r2SCAN gives NiPdSi4 [P4/mmm, #123] (remark: doubtful: the cell and its end members may not have kept one structure) a mixing enthalpy with respect to Fm-3m NiSi2 and Fm-3m PdSi2 of 15.19 meV per atom.
HSEsol gives NiPd3Si8 [Pm-3m] (remark: doubtful: it includes the strain energy of another functional's geometry) a mixing enthalpy with respect to Fm-3m NiSi2 and Fm-3m PdSi2 of 11.44 meV per atom.